Computed values

The Cd(Al) defect in α-aluminium oxide in R-3c (charge 0, spin 1/2, about C1 symmetry, nucleus: Al with 6 O at 1.84 to 1.97 Å, 1.89 Å from the atom with the most spin) was studied in r2SCAN on HSE06 geometries, where its quadrupole coupling constant CQ(²⁷Al) equals -2.56 MHz and its net spin within the atom's Voronoi cell equals -0.003 electrons.
Within HSE06 hybrid DFT, the (O(N)–O(N)) defect complex in wurtzite aluminum nitride (charge +1, spin 1/2, about Cs symmetry, nucleus: Al with 4 N at 1.88 to 1.90 Å, 3.12 Å from the atom with the most spin) (remark: this charge is never the stable one) is found to have a quadrupole coupling constant CQ(²⁷Al) of 1.54 MHz, a quadrupolar asymmetry parameter ηQ of 0.31, a net spin within the atom's Voronoi cell of 0.010 electrons, a net s-electron spin within the atom's projector augmented-wave sphere of 0.003 electrons, an integrated p spin density inside the atomic PAW sphere of 0.003 electrons and a d-orbital spin population in the atom's PAW sphere of 0.001 electrons.